Simulation summary

a free-standing (100) film of 4 cation layers cut from polar orthorhombic (Pca21) HfO2, polar axis c, with 2 H2O taken up on each face per 25 Å² cell | r2SCAN+rVV10 (remark: not checked against measurements) | change from the bulk in the spacing between cation layers 1 and 2 (counted from the surface, mean of both faces) 0.2 % | change from the bulk in the spacing between cation layers 2 and 3 (counted from the surface, mean of both faces) -0.1 %
a free-standing (100) film of 6 cation layers cut from polar orthorhombic (Pca21) ZrO2, polar axis c, 2×1 cell, bare | r2SCAN+rVV10 (remark: this method missed its lab check) | change from the bulk in the spacing between cation layers 1 and 2 (counted from the surface, mean of both faces) 1.3 % | change from the bulk in the spacing between cation layers 2 and 3 (counted from the surface, mean of both faces) 0.9 % | change from the bulk in the spacing between cation layers 3 and 4 (counted from the surface, mean of both faces) 0.6 %
unsupported (111) nanosheet comprising 5 cationic layers of orthorhombic Pca21-Hf0.5Zr0.5O2, P along c, Hf and Zr ordered on alternate planes, 4 NH substituted for as many O per 45 Å² on each face | r2SCAN+rVV10 (remark: not checked against measurements) | change from the bulk in the spacing between cation layers 1 and 2 (counted from the polarization's positive face) -1.6 % | change from the bulk in the spacing between cation layers 2 and 3 (counted from the polarization's positive face) 0.5 % | change from the bulk in the spacing between cation layers 3 and 4 (counted from the polarization's positive face) 0.8 % | change from the bulk in the spacing between cation layers 4 and 5 (counted from the polarization's positive face) -1.1 %